Computed values

HSE06 hybrid DFT run on hafnium diselenide, 2D form finished: CBM depth below vacuum = 4.8 eV